Calculated properties

According to HSE06 ΔSCF on r2SCAN geometries, an In atom (with a share of the trapped electrons; neighbours O at 2.16, 2.26 and 2.43 Å; nearest metal Zn at 2.92 Å; 3.52 Å from the defect) at interstitial H (charge -1; as a hydroxyl; nearest metals Ga at 2.4 Å, In at 2.7 Å, Ga at 2.7 Å, In at 2.9 Å and Ga at 3.2 Å) in amorphous InGaZnO4 (cooled at 3 K/ps) (remark: not checked against measurements; a learned potential made the glass; it may ionize in a larger cell; metals trap two of the electrons, and in HSE06 such forms are almost never as stable as charge +1; without the cell's charged background, about 0.2 eV higher per unit of positive charge) has a core-electron binding energy shift ΔCEBE of In 3d from the In mean in the defect-free film of -0.56 eV.

At the LAK ΔSCF on r2SCAN geometries level, an In atom (with a share of the trapped electrons; neighbours O at 2.02, 2.11, 2.12 and 2.19 Å; nearest metal Zn at 2.96 Å; 2.21 Å from the defect) at an O vacancy holding one H (charge -1; as H on metal; the missing O was bonded to 3 In and 1 Ga; nearest metals Ga at 1.6 Å, In at 2.2 Å, In at 2.4 Å, In at 2.5 Å and Ga at 3.4 Å) in amorphous 2:1:2 indium-gallium-zinc oxide (remark: not checked against measurements; a learned potential made the glass; the structure isn't a minimum in HSE06; it may ionize in a larger cell; metals trap two of the electrons, and in HSE06 such forms are almost never as stable as charge +1; without the cell's charged background, about 0.2 eV higher per unit of positive charge) shows a core-electron binding energy shift ΔCEBE of In 3d from the In mean in the defect-free film of -0.24 eV.

According to HSE06 ΔSCF on r2SCAN geometries, an In atom (neighbours O at 1.99, 2.02, 2.09 and 2.16 Å; nearest metal In at 3.04 Å; 2.07 Å from the defect) at an O vacancy (charge +2; the missing O was bonded to 4 In; nearest metals In at 2.1 Å, In at 2.3 Å, In at 2.3 Å, In at 2.6 Å and Zn at 3.0 Å) in amorphous In-Zn oxide (In:Zn = 1:1) (remark: not checked against measurements; a learned potential made the glass; without the cell's charged background, about 0.2 eV higher per unit of positive charge) has a core-electron binding energy shift ΔCEBE of In 3d from the In mean in the defect-free film of 0.33 eV.

At the HSE06 ΔSCF on r2SCAN geometries level, an In atom (with a share of the trapped electrons; neighbours O at 2.03, 2.23, 2.25, 2.25 and 2.30 Å; nearest metal Zn at 2.79 Å; 2.03 Å from the defect) at an O vacancy (charge 0; the missing O was bonded to 3 In and 1 Zn; nearest metals Zn at 1.6 Å, In at 2.0 Å, In at 2.2 Å, In at 2.4 Å and In at 3.6 Å) in amorphous In-Ga-Zn oxide (In:Ga:Zn = 5:1:3) (remark: not checked against measurements; a learned potential made the glass; it may ionize in a larger cell) shows a core-electron binding energy shift ΔCEBE of In 3d from the In mean in the defect-free film of -0.79 eV.